DFT results

[r2SCAN] CuNiZr4(101) in P4/mcc, 6.0 Å film: work function = 3.5 eV
[HSE06] Fe6GeMn in P-6m2, aluminum at the iron position (site 2 of 2), 1 in 18 (remark: doubtful: the cell isn't fully relaxed): substitution energy = -0.6 eV